DFT results

With r2SCAN with semicore states, we obtain for a Zn atom (bonded to 4 O at 1.91 to 2.10 Å) in amorphous In-Zn oxide (In:Zn = 1:2) (defect-free, quenched sample 4) (remark: such values missed their lab check; a learned potential made the glass) a quadrupole coupling C_Q of ⁶⁷Zn of 22.6 MHz.

With LAK on r2SCAN geometries, we obtain for a Zn atom (bonded to 4 O; 3.12 Å from the defect) at interstitial H (charge -1; as H on metal; nearest metals Zn at 1.7 Å, Zn at 1.9 Å, In at 2.3 Å, Zn at 2.5 Å and Zn at 3.1 Å) in amorphous 5:1:6 indium-gallium-zinc oxide (remark: such values missed their lab check; a learned potential made the glass; usually not the lowest form at this charge; includes a lasting rearrangement of the glass) a quadrupole coupling C_Q of ⁶⁷Zn of -14.5 MHz.